Q: What does r2SCAN give for trigonal CGaNSi (space group No. 156)?
A: The arithmetic mean of the Voigt and Reuss shear moduli is 152.3 GPa, the VRH Young's modulus is 368.0 GPa, the single-crystal elastic constant C11 is 431.1 GPa, the single-crystal elastic constant C12 is 109.2 GPa and the single-crystal elastic constant C13 is 74.65 GPa.

Q: What does PBEsol give for orthorhombic AsCsLi2 (space group No. 59)?
A: The arithmetic mean of the Voigt and Reuss shear moduli is 11.85 GPa, the VRH Young's modulus is 29.63 GPa, the polycrystalline Poisson's ratio ν (Hill average) is 0.250, the aggregate compressional wave velocity V_P is 3.174 km/s and the transverse wave speed c_T in a polycrystalline solid is 1.832 km/s.

Q: What does MACE-MPA-0 (machine-learned potential) give for tetragonal Au2IrZn3 (space group No. 123)?
A: The arithmetic mean of the Voigt and Reuss shear moduli is 31.92 GPa, the VRH Young's modulus is 88.89 GPa, the single-crystal elastic constant C11 is 179.6 GPa, the single-crystal elastic constant C12 is 112.0 GPa, the single-crystal elastic constant C13 is 130.9 GPa and the single-crystal elastic constant C33 is 139.1 GPa.

Task: estimate the PET-OMat-S (machine-learned potential) result for Al4P3N (space group Pm-3m).
Answer: arithmetic mean of the Voigt and Reuss shear moduli 73.27 GPa, VRH Young's modulus 183.1 GPa, highest zone-center phonon frequency of the computed cell 411.6 cm-1, polycrystalline Poisson's ratio ν (Hill average) 0.249, aggregate compressional wave velocity V_P 8.441 km/s and transverse wave speed c_T in a polycrystalline solid 4.879 km/s

Task: estimate the PET-MAD-S 1.6 (machine-learned potential) result for orthorhombic PdTa2 (space group No. 69).
Answer: arithmetic mean of the Voigt and Reuss shear moduli 66.55 GPa, VRH Young's modulus 178.7 GPa, total energy with respect to the P4/nmm structure 16.58 meV/atom, polycrystalline Poisson's ratio ν (Hill average) 0.342, aggregate compressional wave velocity V_P 4.234 km/s and transverse wave speed c_T in a polycrystalline solid 2.074 km/s

Task: estimate the SevenNet-0 (machine-learned potential) result for orthorhombic Ni3PdSi4 (space group No. 38).
Answer: arithmetic mean of the Voigt and Reuss shear moduli 32.57 GPa, VRH Young's modulus 91.95 GPa, polycrystalline Poisson's ratio ν (Hill average) 0.412, aggregate compressional wave velocity V_P 5.719 km/s, transverse wave speed c_T in a polycrystalline solid 2.216 km/s and elastic-constant Debye temperature T_D 323.6 K

Q: What does PET-OMAD-S (machine-learned potential) give for cubic ordered TaW0.5Mo0.5 (space group No. 216)?
A: The arithmetic mean of the Voigt and Reuss shear moduli is 66.49 GPa, the VRH Young's modulus is 181.8 GPa, the single-crystal elastic constant C11 is 326.3 GPa, the single-crystal elastic constant C12 is 179.0 GPa, the single-crystal elastic constant C44 is 62.13 GPa and the polycrystalline Poisson's ratio ν (Hill average) is 0.367.

Q: What does PBEsol give for monoclinic InS4Sb (space group No. 12)?
A: The arithmetic mean of the Voigt and Reuss shear moduli is 17.39 GPa, the VRH Young's modulus is 42.80 GPa, the polycrystalline Poisson's ratio ν (Hill average) is 0.231, the aggregate compressional wave velocity V_P is 3.345 km/s and the transverse wave speed c_T in a polycrystalline solid is 1.979 km/s.

Q: What does MACE-MPA-0 (machine-learned potential) give for rhombohedral ordered Mg0.5Cd0.5O (space group No. 160)?
A: The arithmetic mean of the Voigt and Reuss shear moduli is 31.37 GPa, the VRH Young's modulus is 84.85 GPa, the single-crystal elastic constant C11 is 142.3 GPa, the single-crystal elastic constant C12 is 64.34 GPa, the single-crystal elastic constant C13 is 65.16 GPa and the single-crystal elastic constant C33 is 197.7 GPa.

Q: What does SevenNet-l3i5 (machine-learned potential) give for Cd4SSe2Te (space group R3m)?
A: The arithmetic mean of the Voigt and Reuss shear moduli is 21.46 GPa, the VRH Young's modulus is 57.47 GPa, the single-crystal elastic constant C11 is 85.10 GPa, the single-crystal elastic constant C12 is 46.96 GPa, the single-crystal elastic constant C13 is 44.90 GPa and the single-crystal elastic constant C33 is 91.36 GPa.

Q: What does PET-MAD-S 1.6 (machine-learned potential) give for orthorhombic GeO4Pb (space group No. 30)?
A: The arithmetic mean of the Voigt and Reuss shear moduli is 29.84 GPa, the VRH Young's modulus is 84.19 GPa, the polycrystalline Poisson's ratio ν (Hill average) is 0.411, the aggregate compressional wave velocity V_P is 4.860 km/s, the transverse wave speed c_T in a polycrystalline solid is 1.891 km/s and the elastic-constant Debye temperature T_D is 283.5 K.

Task: estimate the MACE-MPA-0+D3(BJ) (machine-learned potential) result for CaPbCdO2Cl2 (space group Cm).
Answer: arithmetic mean of the Voigt and Reuss shear moduli 18.80 GPa, VRH Young's modulus 49.47 GPa, polycrystalline Poisson's ratio ν (Hill average) 0.316, aggregate compressional wave velocity V_P 3.648 km/s, transverse wave speed c_T in a polycrystalline solid 1.892 km/s and elastic-constant Debye temperature T_D 228.9 K